According to PET-MAD-S 1.6 (machine-learned potential), orthorhombic Mg2PtAg [Cmmm] has a bulk modulus of 93 GPa.
According to r²SCAN+D3(BJ), WTa2S5Te [Cm] has a volume of 20 Å³/atom.